Simulation summary

Formula  Symmetry  Case  Method  DOS within ~0.4 eV of E_F [states/eV per atom]
TaSi2  P3212  Pb substituting for Si, 1 in 18  DFT (LDA)  0.304